DFT results

formula  symmetry  system  method  result
Rh3BSb  P63/m  rich: B  r²SCAN  surface energy of the lowest termination of the easiest face at the B-rich limit 1.29 J/m²; work function of the lowest termination of the easiest face where B is richest 4.79 eV
Rh$_{3}$NiB$_{3}$  R-3  -  r²SCAN  surface energy of the lowest termination of the easiest face at the B-rich limit 1.76 J/m²; work function of the lowest termination of the easiest face at the B-rich limit 4.98 eV
Pt5B2  C2/c  -  r²SCAN  surface energy of the lowest termination of the easiest face at the B-rich limit 1.39 J/m²; work function of the lowest termination of the easiest face at the B-rich limit 5.46 eV